Computed values

double perovskite Sr2AlTaO6 in Fm-3m was studied in HSE06, where its calculated energy gap equals 5.15 eV.
Cu2Mg3Sn in P4/mmm, no. 123 was studied in r²SCAN+SOC, where its volume per atom equals 18.0 Å3/atom.